H-capped silicon (100)-(2×1) surface, one H on each atom of the dimers, reaction Si-H* + Hf(NEtMe)4 → Si-Hf(NEtMe)3* + HNEtMe (Hf(NEtMe)4 = tetrakis(ethylmethylamido)hafnium), 1.18 nm² periodic slab model | HSE06-D3(BJ)//r2SCAN+rVV10 (remark: r2SCAN+rVV10 missed its lab check on barriers; crowded by its periodic images) | activation energy E_a referenced to the adsorbed state 0.54 eV | transition-state energy referenced to the reactants at infinite separation -0.42 eV
a-SiO2 surface, OH coverage 4.1 nm⁻², reaction O-H* + SiH2I2 → O-SiH2I* + HI (first ligand exchange), 1.45 nm² simulation cell | ωB97M-V//r2SCAN+rVV10 with a CCSD(T) cluster correction (remark: r2SCAN+rVV10 missed its lab check on barriers; one patch of a glass that a learned potential made) | E_a (relative to the adsorbed state) 1.05 eV | apparent barrier referenced to separated reactants 0.32 eV | backward barrier from the adsorbed products 1.00 eV | ΔE‡_overall, largest rise from any state to a subsequent one, desorption step included 1.05 eV
a-Si3N4 surface bearing 4.3 NH2 groups and 4.3 NH groups per nm², reaction N-H* + IMe → N* and (IMe·H)* (IMe = 1,3-dimethylimidazol-2-ylidene), 1.16 nm² periodic slab model | rev-vdW-DF2//r2SCAN+rVV10 (remark: r2SCAN+rVV10 missed its lab check on barriers; its edge-sharing tetrahedra may be unusually reactive; one patch of a glass that a learned potential made; the slab has a lower form) | activation energy E_a referenced to the adsorbed state 0.42 eV | transition-state energy referenced to the reactants at infinite separation -0.48 eV
unrelaxed (coherent) Si0.5Ge0.5(001)-(2×1) layer with the in-plane lattice of Si, −2.0% strain, Cl-terminated surface, reaction GeH4(g) + Cl* → H* + GeH3Cl(g) (exchange with a surface group; the two bonds swap partners) at a surface Si atom, 2.36 nm² simulation cell | ωB97M-V//r2SCAN+rVV10 (remark: not checked against measurements; one random arrangement of the alloy) | E_a (relative to the adsorbed state) 1.58 eV | apparent barrier referenced to separated reactants 1.44 eV | backward barrier from the adsorbed products 1.42 eV | ΔE‡_overall, largest rise from any state to a subsequent one, desorption step included 1.58 eV